DFT results

K3Hg11 (Immm), r2SCAN structure, axes a < b < c by DFT-PBEsol => a-axis ρ₀λ figure of merit in the constant-mean-free-path approximation 25.1 ×10⁻¹⁶ Ω m², product of bulk resistivity and electron mean free path for current along b, with constant mean free path 31.5 ×10⁻¹⁶ Ω m², ρλ along the c axis at constant λ 29.3 ×10⁻¹⁶ Ω m², resistivity-mean free path product ρλ in the constant-λ approximation (from the orientationally averaged conductivity) 28.4 ×10⁻¹⁶ Ω m²
Re<sub>3</sub>B (Cmcm, orthorhombic) by DFT-HSE06 (remark: not checked against measurements; the lattice has imaginary phonons at 295 K in one or more functionals) => a-axis ρ₀λ figure of merit in the constant-mean-free-path approximation 7.35 ×10⁻¹⁶ Ω m², product of bulk resistivity and electron mean free path for current along b, with constant mean free path 16.5 ×10⁻¹⁶ Ω m², ρλ along the c axis at constant λ 8.28 ×10⁻¹⁶ Ω m², (ρ₀λ)_avg, average over transport directions, constant mean free path 9.46 ×10⁻¹⁶ Ω m²
TiCr2 (Fd-3m) by DFT-r2SCAN (remark: not checked against measurements) => ρλ at constant λ 13.2 ×10⁻¹⁶ Ω m²
MgHg<sub>2</sub> (I4/mmm, tetragonal), geometry optimized at the r²SCAN level by r2SCAN with spin–orbit coupling => a-axis ρ₀λ figure of merit in the constant-mean-free-path approximation 12.4 ×10⁻¹⁶ Ω m², ρλ along the c axis at constant λ 19.9 ×10⁻¹⁶ Ω m², resistivity-mean free path product ρλ in the constant-λ approximation (from the orientationally averaged conductivity) 14.2 ×10⁻¹⁶ Ω m²
MgAg<sub>2</sub>Cd (Fm-3m, cubic) by RPBE (remark: not checked against measurements) => ρλ at constant λ 9.72 ×10⁻¹⁶ Ω m²
Ru2NbAl (Fm-3m) by LAK (remark: not checked against measurements; it has a gap in HSE06, so may be no metal) => ρλ at constant λ 456 ×10⁻¹⁶ Ω m²
ScNi2 (Fd-3m), r2SCAN structure by DFT-PBEsol => ρλ at constant λ 14.4 ×10⁻¹⁶ Ω m²
YRhSn (P-62m, hexagonal), geometry optimized at the r²SCAN level by LAK => a-axis ρ₀λ figure of merit in the constant-mean-free-path approximation 27.1 ×10⁻¹⁶ Ω m², ρλ along the c axis at constant λ 13.3 ×10⁻¹⁶ Ω m², resistivity-mean free path product ρλ in the constant-λ approximation (from the orientationally averaged conductivity) 20.1 ×10⁻¹⁶ Ω m²